α-quartz SiO₂(101̄0) with 7.6 vicinal SiOH/nm², band of the antisymmetric Si-O stretch of O bonded to two Si (one mode per cell) at the reacting site after the step O-H* + SiMe3(NMe2) → O-SiMe3* + HNMe2, simulation cell of 1.3 nm² | DFT (PBEsol) (remark: the product may have lower forms) | mean length of the stretching bonds: 1.656 Å